ordered Hf0.25Zr0.75S2 (space group P-43m) was studied in SevenNet-0+D3(BJ) (machine-learned potential), where its formation energy equals -1.55 eV/atom.
ordered MgGe0.5Sn0.5O3 (space group Cc) (biaxially strained by +1.5% in the (100) plane, cell otherwise fixed) was studied in PBE, where its calculated band gap equals 1.93 eV.